tetragonal (P42/nmc) phase of Hf$_{0.5}$Zr$_{0.5}$O$_{2}$ doped with Mg on 6.25% of cation sites, with 3.12% of the O sites vacant for charge compensation, zero external stress, random alloy modelled by one Hf$_{15}$Zr$_{15}$Mg$_{2}$O$_{62}$ SQS by HSE06 on r2SCAN+rVV10 geometries (remark: not checked against measurements) -> highest occupied energy level vs. that of the polar Pca2_1 polymorph, aligned on the anions -0.15 eV, ΔE$_{CBM}$ vs polar Pca21 phase (anion alignment) 0.30 eV
a-InGaZnO$_{4}$ obtained at a quenching rate of 270 K ps⁻¹, O atom (bonded to 4 Zn; to 1 In and 3 Zn without the defect; 2.07 Å from the defect) at an O vacancy (charge +2; the missing O was bonded to 1 In and 2 Zn; nearest metals Zn at 1.9 Å, Zn at 2.3 Å, In at 2.4 Å, Zn at 3.3 Å and In at 3.3 Å) by HSE06 on r2SCAN geometries (remark: such values missed their lab check; a learned potential made the glass) -> ¹⁷O C_Q 3.15 MHz